Computed values

Within phonons at Γ and the response to a field (r2SCAN+rVV10), Th2N2S (P-3m1) is found to have a DC dielectric constant specified in the AMSET settings of 21.2 and an effective polar-mode energy E$_{po}$ of 60 meV. Within phonons at Γ and the response to a field (r2SCAN+rVV10), rucklidgeite (PbBi$_{2}$Te$_{4}$) is found to have a DC dielectric constant specified in the AMSET settings of 88.0 and an effective polar-mode energy E$_{po}$ of 15 meV. Within phonons at Γ and the response to a field (r2SCAN+rVV10), strontium thorium selenide (Sr$_{3}$ThSe$_{7}$) (No. 44) is found to have a DC dielectric constant specified in the AMSET settings of 12.3 and an effective polar-mode energy E$_{po}$ of 22 meV. CuPdSbS$_{3}$ (No. 19) (temperature: 600, carriers: holes, doping: 19) was studied in phonons at Γ and the response to a field (r2SCAN+rVV10), where its DC dielectric constant specified in the AMSET settings equals 25.3 and its effective polar-mode energy E$_{po}$ equals 15 meV. PbCu2O2 (C2/c) (temperature: 600, bands: hse06, carriers: holes, doping: 19) was studied in phonons at Γ and the response to a field (r2SCAN+U), where its DC dielectric constant specified in the AMSET settings equals 13.9 and its effective polar-mode energy E$_{po}$ equals 28 meV. defect chalcopyrite zinc indium telluride (temperature: 600, bands: hse06, carriers: holes, doping: 19) was studied in phonons at Γ and the response to a field (r2SCAN), where its DC dielectric constant specified in the AMSET settings equals 11.6 and its effective polar-mode energy E$_{po}$ equals 20 meV. Within phonons at Γ and the response to a field (r2SCAN+rVV10), ordered Bi$_{2}$Te$_{1.5}$S$_{1.5}$ (No. 160) (temperature: 600, bands: hse06, carriers: holes, doping: 19) is found to have a DC dielectric constant specified in the AMSET settings of 64.7 and an effective polar-mode energy E$_{po}$ of 24 meV. Within phonons at Γ and the response to a field (r2SCAN+rVV10), Zn$_{3}$Te$_{2}$Se (No. 44) (temperature: 900, bands: hse06, carriers: holes, doping: 19) is found to have a DC dielectric constant specified in the AMSET settings of 10.1 and an effective polar-mode energy E$_{po}$ of 27 meV.